C (space group #227), Be-Al pair (BeC–AlC), charge 0, spin 1/2, about Cs symmetry, nucleus: C with 3 C at 1.50 to 1.51 Å and 1 Al at 1.97 Å, with the most spin / HSE06 / isotropic ¹³C hyperfine coupling constant: 81.6 MHz / anisotropic ¹³C HFC A_aniso (A∥ = A_iso + 2A_aniso): 43.1 MHz / integrated spin magnetization in the atom's Voronoi volume: 0.366 electrons / s-orbital spin population in the atom's PAW sphere: 0.019 electrons / p-projected spin magnetization within the atom's PAW sphere: 0.234 electrons
4H-SiC (space group P63mc), Cl on C's site next to P on C's site, 4H polytype, charge -1, spin 1/2, on the hexagonal site of C and the quasi-cubic site of C, about C1 symmetry, nucleus: C with 4 Si at 1.84 to 1.89 Å, 1.84 Å from the atom with the most spin / r2SCAN on HSE06 geometries (remark: probably depends on the cell's size; in a test radical the isotropic part was over 25% off the all-electron value) / isotropic ¹³C hyperfine coupling constant: 25.6 MHz / anisotropic ¹³C HFC A_aniso (A∥ = A_iso + 2A_aniso): 2.00 MHz